tetragonal AuZr2 (space group I4/mmm) by DFT (PBEsol) => DOS within ~0.2 eV of EF 0.522 states/eV per atom, average electron speed at the Fermi level 4.380 10⁵ m/s
WHfS2Se2 (space group P3m1) by SCAN => DOS within ~0.2 eV of EF 0.112 states/eV per atom
orthorhombic Al4CoNiPt2 (space group Amm2) by BLYP => DOS within ~0.2 eV of EF 0.440 states/eV per atom
TaSe2, sheet by optB88-vdW => DOS within ~0.2 eV of EF 0.830 states/eV per atom
trigonal B2NP (space group P-3m1) by rev-vdW-DF2 => DOS within ~0.2 eV of EF 0.096 states/eV per atom
trigonal PbSi3 (space group P3m1) by DFT (PBEsol) => DOS within ~0.2 eV of EF 0.191 states/eV per atom, average electron speed at the Fermi level 3.908 10⁵ m/s
hexagonal In2NiO6Sn (space group P-6m2), +2.4% (0001) biaxial strain by DFT (PBEsol) => DOS within ~0.2 eV of EF 0.148 states/eV per atom, strain energy 10.74 meV atom⁻¹, mean biaxial stress (tension positive) 5.770 GPa
trigonal CuGaSb2Te5 (space group P3m1), +3.6% (0001) biaxial strain, out-of-plane dimension fixed by optB88-vdW => DOS within ~0.2 eV of EF 0.346 states/eV per atom
rhombohedral Al2Cu3 (space group R-3m) by revTPSS => DOS within ~0.2 eV of EF 0.292 states/eV per atom
tetragonal FeIr3MnNi3 (space group P-4m2) by DFT (PBEsol) => DOS within ~0.2 eV of EF 1.117 states/eV per atom, spin polarization ratio near the Fermi energy 8.22 %, highest spin moment of any atom 2.623 Bohr magnetons
C15 HfZn2, +3% [001]/[110] shear strain by DFT (PBEsol) => DOS within ~0.2 eV of EF 1.115 states/eV per atom, strain energy 2.831 meV atom⁻¹, shear stress component 1.974 GPa
AlSbSeTe2 (space group R3m) by r²SCAN+rVV10 (remark: doubtful) => DOS within ~0.2 eV of EF 0.018 states/eV per atom
tetragonal As2GeS2Te2 (space group I-4m2) by r2SCAN meta-GGA => DOS within ~0.2 eV of EF 0.328 states/eV per atom
HfMn (space group P-6m2) by LAK (remark: not the ground state) => DOS within ~0.2 eV of EF 0.512 states/eV per atom, average electron speed at the Fermi level 3.552 10⁵ m/s, spin polarization ratio near the Fermi energy 4.70 %, highest spin moment of any atom 3.945 Bohr magnetons
tetragonal AgSi2Zr (space group P4/nmm), +3.6% [110]/[001] shear strain by DFT (PBEsol) => DOS within ~0.2 eV of EF 0.406 states/eV per atom, strain energy 5.747 meV atom⁻¹, shear stress component 3.079 GPa
orthorhombic CdGeLa2 (space group Amm2) by WC => DOS within ~0.2 eV of EF 1.129 states/eV per atom, average electron speed at the Fermi level 1.992 10⁵ m/s
hexagonal Ag2La (space group P6/mmm) by DFT-LDA => DOS within ~0.2 eV of EF 0.899 states/eV per atom, average electron speed at the Fermi level 4.135 10⁵ m/s
hexagonal Cl3CsIn (space group P6_3/mmc) by DFT (PBE) => DOS within ~0.2 eV of EF 0.818 states/eV per atom
tetragonal Ni2Ta (space group I4/mmm), external pressure of 5 GPa by DFT (PBEsol) => DOS within ~0.2 eV of EF 0.439 states/eV per atom, average electron speed at the Fermi level 4.195 10⁵ m/s
rhombohedral ErLiSe2 (space group R-3m), -1.2% (0001) biaxial strain by DFT (PBE) (remark: doubtful) => DOS within ~0.2 eV of EF 0.838 states/eV per atom, spin polarization ratio near the Fermi energy -71.86 %
monoclinic CoGeNiSi (space group P2_1/m), -4.5% (001) biaxial strain by DFT (PBE) (remark: doubtful: the average over energy may be far from the value at the Fermi level itself, and can even change the other way) => DOS within ~0.2 eV of EF 0.384 states/eV per atom
MoRuSi (space group F-43m) by r²SCAN+rVV10 (remark: doubtful) => DOS within ~0.2 eV of EF 0.097 states/eV per atom
monoclinic Ni3PdSi4 (space group Pm), -1.2% [001] uniaxial strain by WC => DOS within ~0.2 eV of EF 0.249 states/eV per atom
rhombohedral Co3GeRuSi3 (space group R3) by DFT (PBEsol) => DOS within ~0.2 eV of EF 0.619 states/eV per atom, spin polarization ratio near the Fermi energy -39.12 %, highest spin moment of any atom 0.279 Bohr magnetons